Simulation summary

Ta3Ir [Pm-3n], Pt substituting for Ir, 1 in 8 by GGA-PBEsol => average DOS within approximately ±0.4 eV of the Fermi level 0.615 states/eV per atom
Fe4Ti3P4 [Immm, #71], Mo_Ti defect (6-fold site), 1 of 9 replaced by HSE => average DOS within approximately ±0.4 eV of the Fermi level 0.293 states/eV per atom
ZrHfCS [R3m, #160], S_i (q = 0) defect, 28 atoms per supercell by HSE => average DOS within approximately ±0.4 eV of the Fermi level 0.164 states/eV per atom
InAl3B4As8 [Cm], neutral As vacancy (site 1 of 8), 48-atom cell by DFT-LDA => average DOS within approximately ±0.4 eV of the Fermi level 0.108 states/eV per atom
SnW2TaS8 [P3m1, #156] by rVV10 => average DOS within approximately ±0.4 eV of the Fermi level 0.237 states/eV per atom
Ge10Si5C [P1, #1] by DFT-LDA => average DOS within approximately ±0.4 eV of the Fermi level 0.056 states/eV per atom
Pt4IrMg5 [P4/mmm, #123], Mg_Pt (q = 0) defect (next to 8 Mg and 6 Pt), 40 atoms per supercell by r2SCAN+SOC => average DOS within approximately ±0.4 eV of the Fermi level 0.347 states/eV per atom
Cu2ScMg [Fm-3m, #225], Cd_Mg defect, 1 of 8 replaced by GGA-PBEsol => average DOS within approximately ±0.4 eV of the Fermi level 0.632 states/eV per atom